First-principles data

Formula & Case & Method & Remark & Vacuum level at the polarization's positive face minus that at its negative face [eV] \\
\hline
free-standing (001) slab of polar orthorhombic (Pca21) ZrO$_{2}$ with 6 cation layers & polar axis: c, cell area: 27 Å², HF uptake: 2 per face per cell, face labels: as-cut polarization & r2SCAN+rVV10 & not checked against measurements; the film left that phase as it relaxed, and what it became depends on the search; sensitive to the arrangement of H & -0.01 \\
freestanding ZnO thin film with (0001) orientation and 3 cation layers derived from the wurtzite structure (P63mc) & 2×2 slab model with a 36 Å² cross section, F⁻/H⁺ added to the positive/negative side, 2 per side & r2SCAN on r2SCAN+rVV10 geometries & not checked against measurements; sensitive to the arrangement of H & 1.77 \\
free-standing (100) slab of polar orthorhombic (Pca21) Hf$_{0.5}$Zr$_{0.5}$O$_{2}$ with 6 cation layers & c as the polar axis, Hf layers alternating with Zr layers, each surface carrying 1 adsorbed HCl per 26 Å² & LDA on r2SCAN+rVV10 geometries & not checked against measurements; sensitive to the arrangement of H & -0.19 \\
freestanding AlN thin film with (0001) orientation and 6 cation layers derived from the wurtzite structure (P63mc) & clean slab & PBEsol on r2SCAN+rVV10 geometries & not checked against measurements; unsure, as the film's gap is nearly or fully closed in r2SCAN+rVV10; it may have no barrier to the lower form; only metastable & -1.85 \\
free-standing (011) slab of polar orthorhombic (Pca21) HfO$_{2}$ with 8 cation layers & P ∥ c, 3 HCl(ads) per face, 37 Å² cell & r2SCAN on r2SCAN+rVV10 geometries & not checked against measurements; it may have no barrier to the lower form; sensitive to the arrangement of H; only metastable & -0.58 \\
freestanding GaN thin film with (0001) orientation and 7 cation layers derived from the wurtzite structure (P63mc) & clean slab & r2SCAN+rVV10 & not checked against measurements; unsure, as the film's gap is nearly or fully closed in r2SCAN+rVV10 & -2.24 \\